Crystal & Symmetry & Case & Functional & Remark & Result \\
\hline
2H-MoS2 & P63/mmc & C on S's site next to Cl on S's site, 2H polytype, at the measured lattice, charge +1, atom: Mo with 1 C at 2.01 Å, 4 S at 2.40 to 2.41 Å and 1 Cl at 2.52 Å, 2.0 Å from the defect & HSE06 ΔSCF on r²SCAN geometries & such values missed their lab check, which had only other elements & core-level Mo 3d binding-energy shift (relative to the perfect crystal) 0.45 eV \\
amorphous SiO2 sandwiched between Mo(110) electrodes with 1.8 additional O atoms/nm² & - & Mo atom (bonded to 1 Ti at 2.59 Å, 10 Mo at 2.61 to 3.20 Å and 1 Si at 2.88 Å; bonded to the added Ti; in the electrode's outer plane) at Ti on Si's site (2.5 Å into the amorphous SiO2 from the electrode's outer plane) in a stack & PBEsol ΔSCF on r²SCAN geometries & atoms' shifts narrowly missed their lab check; one small model of the interface; the stack has a lower, rebuilt form; includes a wider rearrangement of the stack & core-level Mo 3d binding-energy shift (relative to the same atom without the defect) -0.28 eV; initial-state part of the Mo 3d shift (relative to the same atom without the defect) -0.34 eV; final-state (screening) part of the Mo 3d shift (relative to the same atom without the defect) 0.06 eV \\
amorphous Al2O3 between Mo(110) electrodes with 6.2 more O per nm² & - & Mo atom (bonded to 1 Si at 2.50 Å and 12 Mo at 2.68 to 3.14 Å; bonded to the added Si; 2.3 Å into the electrode from the electrode's outer plane) at Si on Mo's site (0.3 Å into the electrode from the electrode's outer plane) in a stack & PBEsol ΔSCF on r²SCAN geometries & atoms' shifts narrowly missed their lab check; one small model of the interface; the stack has a lower, rebuilt form & core-level Mo 3d binding-energy shift (relative to the same atom without the defect) -0.18 eV; initial-state part of the Mo 3d shift (relative to the same atom without the defect) -0.21 eV; final-state (screening) part of the Mo 3d shift (relative to the same atom without the defect) 0.03 eV \\